DFT results

compound & space group & theory & remark & calculated E$_{g}$ [eV] & measured \\
\hline
Zr5Zn & P4/mmm & DFT-r2SCAN & - & 0.0 & - \\
MgRuCuSn & No. 216 & DFT-HSE06 & - & 0.0 & - \\
ZrVI$_{6}$ & No. 162 & v2-sregTM & not the ground state & 0.3 & - \\
InGa$_{4}$As$_{5}$ & No. 82 & HISS+SOC & - & 1.3 & Ga0.8In0.2As (alloy, F-43m): band gap = 1.13 eV (film, 300 K, direct; epitaxial single crystal on (100) GaAs, n = 1e17-1e18 cm-3, electroreflectance) \\